Computed values

Nb2Mn3Rh [P63/mmc]; HSE06; density of states within about 0.4 eV of the Fermi level 0.589 states/eV per atom